First-principles data

Crystal & Space group & Theory & Result \\
\hline
CrNi$_{12}$In$_{3}$ & P4/mmm & r2SCAN meta-GGA & mean atoms-in-molecules (AIM) charge on Cr 0.86 e; mean atoms-in-molecules (AIM) charge on Ni -0.21 e; mean atoms-in-molecules (AIM) charge on In 0.54 e \\
V$_{4}$SiC$_{2}$S & P-6m2 & r2SCAN meta-GGA & electron occupation of the 3p subshell per sulfur atom 4.5; DOS-weighted average of E − E$_{F}$ over occupied S 3p states -5.95 eV \\
NbPt3 & Pmmn & r2SCAN meta-GGA & ħω_p (intraband, unscreened) 3.76 eV; smallest eigenvalue of the unscreened plasma frequency tensor 2.77 eV; fraction of incident sunlight absorbed by an opaque specimen 43 %; daylight transmission at 10 nm thickness 13 %; width of the photon-energy range with hyperbolic dispersion 0.00 eV; absorptive part ε$_{2}$ of the interband dielectric function averaged from 800 to 2500 nm 31 \\
VCr$_{2}$B$_{2}$ & P4/mbm & r2SCAN meta-GGA & elastic constant C$_{11}$ 609 GPa; elastic constant C$_{12}$ 162 GPa; elastic constant C$_{13}$ 150 GPa; elastic constant C$_{33}$ 572 GPa; elastic constant C$_{44}$ 217 GPa; elastic constant C$_{66}$ 190 GPa \\